Computed values

Calculations on Na2 Se3 (Cmc2$_1$) with r2SCANh yield a theoretical bandgap energy of 1.26 eV.

Calculations on Ag3 Cu2 Ni1 Sn2 (Pmm2) (-0.5% (010) biaxial strain) with LDA yield an average volume per atom of 15.4 Å^3/atom.

With PBEsol, we obtain for a two-dimensional crystal of Mo1 S2 (uniaxial strain of +1.6% in the sheet plane, transverse to the shortest primitive vector) an electron affinity χ of 4.23 eV.

Calculations on ordered In$_{0.75}$Ga$_{0.25}$P$_{0.25}$Sb$_{0.75}$ (Pmm2) with revPBE+D3(BJ) (remark: doubtful: it includes the strain energy of another functional's geometry) yield a formation energy of 0.00 eV/atom.